Computed values

When a neutral Ti vacancy in TiCrC2 in R-3m (28-atom cell, from the pure elements) is calculated with r²SCAN+rVV10, the formation energy is 5.56 eV.
When the (110) surface plane of Heusler VCo2Si (8.0 Å thick film) is calculated with RPBE, the workfunction is 4.27 eV.
We ran PBEsol on the (11-20) surface plane of Al2GaAs3 in P3m1 (8.0 Å thick film) and found that its surface energy γ is 0.76 J/m^2.
When a 2D slab of α-GeSe (2 ML) is calculated with LDA (remark: doubtful), the cleavage energy E_cl is 0.42 J/m^2.
We ran PBE on a Cd substitutional on In (site 2 of 4) in In4AlAs5 in R3m (8.33% Cd substitution) and found that its lattice parameter a is 4.308 Å, its unit-cell parameter c is 52.72 Å, its average bond length at the dopant site (4 nearest neighbors) is 2.646 Å and its relative change in mean atomic volume is -0.357 %.
When CaMg2Bi2 in P-3m1 is calculated with HSE06, the computed bandgap is 0.94 eV.
We ran PBEsol on the (010) surface plane of TiMo in Cmmm (7.0 Å thick film) and found that its DOS near E_F (about ±0.2 eV) is 1.284 states/eV per atom.
We ran PET-OMat-S (machine-learned potential) on Al3InAsSb3 in R3m and found that its atomic volume is 29.9 Å^3/atom.
We ran PBEsol on LiCa3MgB3N6 in R-3m (remark: doubtful: the cell and its end members may not have kept one structure) and found that its ΔE_mix vs. Im-3m LiCa4B3N6 and Im-3m LiMg4B3N6 is -6.014 meV/atom.
We ran r²SCAN+D3(BJ) on a neutral Se-on-S antisite (next to 2 Hf and 1 Ti) in HfTiS2Se2 in Pm (24-atom host supercell) (remark: doubtful: the average over energy may be far from the value at the Fermi level itself, and can even change the other way) and found that its DOS near E_F (about ±0.4 eV) is 0.108 states/eV per atom.
When B1 MgS is calculated with PBE, the lattice parameter a is 5.228 Å, the mass density is 2.620 g/cm³, the ⟨d_NN⟩ is 2.614 Å and the avg. distance from S to its 6 NNs is 2.614 Å. In experiments on it, a = 5.19 Å (NaCl, 298 K) and the density is 2.68 g/cm³ (cubic, 298 K).
We ran PBEsol on the (11-20) surface plane of In3Ga2P2As3 in R3m (8.2 Å thick film) and found that its surface energy γ is 0.57 J/m^2.